formula; system; functional; remark; result
α-In2Se3-type monolayer of AlInSe2Te with Se-Al-Te-In-Se stacking from the bottom; the polar form is the one with its fourfold metal below, lowest form kept from a search in a 2×2 cell, on the polar form's lattice, space group Cm; r²SCAN+rVV10; "not checked against measurements; only roughly relaxed, and may have returned to the polar or another known form"; "energy measured from that of the polar configuration -45.00 meV per 5-atom cell; magnitude of the potential step across it 0.13 V; separation of the two outermost atomic planes 6.98 Å"
monolayer Al2SSe2 in the α-In2Se3 structure with atomic sequence S–Al–Se–Al–Se from bottom to top; the polar form is the one with its fourfold metal below, in a form with sixfold metals and the middle anion centred (AbCaB), on its own relaxed lattice; DFT (LDA); not checked against measurements; energy measured from that of the polar configuration 3.70 meV per 5-atom cell
α-In2Se3-type monolayer of GaInS2Se with S-Ga-Se-In-S stacking from the bottom; the polar form is the one with its fourfold metal below, in the reversed form with its fourfold metal above, on the polar form's lattice; r²SCAN+rVV10; not checked against measurements; "energy measured from that of the polar configuration 420.10 meV per 5-atom cell; vacuum-to-vacuum electrostatic potential step (top minus bottom) 1.260 V"
monolayer α-In2Se3-type Al2SeTe2 whose planes run Te, Al, Se, Al, Te from the bottom; in a form that is polar, but stacked as AbBaC, on the polar form's lattice; DFT (r2SCAN); not checked against measurements; energy measured from that of the polar configuration 14.21 meV per 5-atom cell
an α-In2Se3-type monolayer of AlInSe3 (Se-Al-Se-In-Se from the bottom); the polar form is the one with its fourfold metal below, in the reversed form with its fourfold metal above, on the polar form's lattice; HSE06 on r²SCAN+rVV10 geometries; not checked against measurements; "energy measured from that of the polar configuration 109.50 meV per 5-atom cell; vacuum-to-vacuum electrostatic potential step (top minus bottom) 1.609 V"
GaInTe3 quintuple layer of α-In2Se3 type (Te-In-Te-Ga-Te from the top); the polar form is the one with its fourfold metal below, in a form that is polar, but stacked as AbBaC, on the polar form's lattice; DFT-PBEsol; "not checked against measurements; the gap closes away from the polar form, so it's sensitive to the k-mesh"; energy measured from that of the polar configuration 15.04 meV per 5-atom cell
an α-In2Se3-type monolayer of In2SeTe2 (Se-In-Te-In-Te from the bottom); the polar form is the one with its fourfold metal below, in a form with sixfold metals and the middle anion off-centre, on its own relaxed lattice; DFT (LDA); "not checked against measurements; rough, as the gap is nearly or fully closed; the gap closes away from the polar form, so it's sensitive to the k-mesh"; energy measured from that of the polar configuration -60.35 meV per 5-atom cell
monolayer α-In2Se3-type Ga2SeTe2 whose planes run Te, Ga, Se, Ga, Te from the bottom; in a form that is polar, but stacked as AbBaC, on its own relaxed lattice; DFT-PBEsol; "not checked against measurements; the gap closes away from the polar form, so it's sensitive to the k-mesh"; energy measured from that of the polar configuration 23.65 meV per 5-atom cell
monolayer In2Te3 in the α-In2Se3 structure; in a form with sixfold metals and the middle anion off-centre, on the polar form's lattice; r²SCAN+rVV10; not checked against measurements; energy measured from that of the polar configuration 51.25 meV per 5-atom cell
monolayer α-In2Se3-type Al2S2Se whose planes run S, Al, Se, Al, S from the bottom; in a form with sixfold metals and the middle anion centred (AbCaB), on the polar form's lattice; r²SCAN+rVV10; not checked against measurements; energy measured from that of the polar configuration 109.91 meV per 5-atom cell
monolayer Ga2S3 in the α-In2Se3 structure; at +4% biaxial strain, in a form with both metals fourfold, on the polar form's lattice; DFT (LDA); not checked against measurements; energy measured from that of the polar configuration 76.74 meV per 5-atom cell
α-In2Se3-type monolayer of In2Se2Te (Se-In-Se-In-Te from the bottom); the polar form is the one with its fourfold metal below, lowest form kept from a search in a 3×1 cell, on the polar form's lattice, space group P1; r²SCAN+rVV10; "not checked against measurements; rough, as the gap is nearly or fully closed; only roughly relaxed, and may have returned to the polar or another known form"; "energy measured from that of the polar configuration 30.00 meV per 5-atom cell; magnitude of the potential step across it 0.09 V; separation of the two outermost atomic planes 6.81 Å"
an α-In2Se3-type monolayer of Ga2O3; in a form that is polar, but stacked as AbBaC, on the polar form's lattice; DFT-PBEsol; not checked against measurements; energy measured from that of the polar configuration 3.61 meV per 5-atom cell